[r²SCAN] Ba3Pt4Al4 [Cmcm], (001) facet, outermost layer half a layer of Ba, subsurface Pt: WF = 2.16 eV
[r²SCAN] Ca2Rh2Ga3Sn [Cm], (001) surface, ending in Ga over CaRh: WF = 4.17 eV
[r²SCAN] ZrMn4Al8 [I4/mmm], (100) facet, outermost layer ZrAl4, subsurface Al: WF = 4.33 eV
[r²SCAN] L12 MnZn3 [Pm-3m], (100) facet, outermost layer MnZn, subsurface 2 Zn: WF = 4.43 eV